First-principles data

Crystal, System, Theory, Result
gas-phase reaction Hf(CH3O)(MeCp)2(CH3) + Si(OH)(NH2)3 → Hf(OSi(NH2)3)(CH3O)(MeCp)(CH3) + MeCpH, second reactant: a molecular model of a silanol on nitride; surface modeled: silicon nitride; MeCpH: 1-methylcyclopentadiene, ωB97X-D3(BJ), r_Hf–O (new bond in product 1) 1.96 Å; Mayer bond order of the new Hf-O bond in the first product 0.98; Hf Hirshfeld charge (first product) 0.70 e; new H–C bond length in the second product 1.11 Å; MBO of the newly formed H–C bond in product 2 0.92
gaseous Hf(OH)3⁻, "singlet, anion of: trihydroxohafnium", ωB97X-D3(BJ), central atom–ligand distance d(Hf–O) 1.997 Å; minimum O-Hf-O angle 117 degrees; largest O–Hf–O bond angle 118 degrees
first activated complex formed when an aqueous HF2⁻ ion breaks the hafnium–oxygen bond of the HfO2 model compound Hf(OH)3-OHf(OH)3, "2 further explicit waters, etchant at 1 mol/L, a path on which the metal first binds the new group; at this point: Hf-F forms", B3LYP-D4/C-PCM, "Hf–O distance to the leaving group 1.975 Å; imaginary-mode frequency ν_i (magnitude) 53 cm^-1; r(Hf–F, forming) 3.047 Å; bond angle between the attacking and departing groups 80 degrees"
first intermediate in the aqueous cleavage of the Hf-O bond of Hf(OH)3-OSi(OH)3 (a cluster model of a silicate of Hf) by H3PO4, "3 further explicit waters, etchant at 1 mol/L, a path on which the metal first binds the new group; at this point: with the bond whole and a new group other than water on the metal", B3LYP-D4/C-PCM, Hf–O distance to the leaving group 1.988 Å